1. tetragonal silicon disulfide: time-dependent LDA energy of the dominant peak in the electron energy-loss spectrum from time-dependent DFT 19.6 eV
2. cubic plumbic chloride (P-43m): time-dependent LDA energy of the dominant peak in the electron energy-loss spectrum from time-dependent DFT 19.9 eV
3. double perovskite Cs2NaFeCl6 (Fm-3m): time-dependent LDA energy of the dominant peak in the electron energy-loss spectrum from time-dependent DFT 22.2 eV
4. anticotunnite lithium sulphide: time-dependent r²SCAN energy of the dominant peak in the electron energy-loss spectrum from time-dependent DFT 17.7 eV
5. rhombohedral RePtB (R-3m): time-dependent LDA energy of the dominant peak in the electron energy-loss spectrum from time-dependent DFT 30.3 eV
6. rhombohedral Li3AlCl6 (R3): time-dependent LDA energy of the dominant peak in the electron energy-loss spectrum from time-dependent DFT 18.7 eV
7. RaVS3 (P63/mmc): time-dependent LDA energy of the dominant peak in the electron energy-loss spectrum from time-dependent DFT 22.6 eV
8. rhombohedral LiUCl6 (R-3): time-dependent LDA energy of the dominant peak in the electron energy-loss spectrum from time-dependent DFT 23.1 eV
9. TaBeB (P-6m2): time-dependent LDA energy of the dominant peak in the electron energy-loss spectrum from time-dependent DFT 23.2 eV
10. rhombohedral magnesium nitride chloride (R-3m): time-dependent LDA energy of the dominant peak in the electron energy-loss spectrum from time-dependent DFT 19.1 eV
11. cotunnite-type europium dichloride: time-dependent LDA energy of the dominant peak in the electron energy-loss spectrum from time-dependent DFT 27.8 eV
12. Ru2Ir7C (P-6m2): time-dependent LDA energy of the dominant peak in the electron energy-loss spectrum from time-dependent DFT 33.0 eV
13. cubic Ra2MgCl6 (Fm-3m): time-dependent LDA energy of the dominant peak in the electron energy-loss spectrum from time-dependent DFT 23.0 eV
14. cubic lithium chloride (Pm-3n): time-dependent r²SCAN energy of the dominant peak in the electron energy-loss spectrum from time-dependent DFT 18.2 eV
15. tetragonal lithium selenide (P4/nmm): time-dependent LDA energy of the dominant peak in the electron energy-loss spectrum from time-dependent DFT 15.3 eV
16. rhombohedral Re4Tc (R-3m): time-dependent LDA energy of the dominant peak in the electron energy-loss spectrum from time-dependent DFT 28.5 eV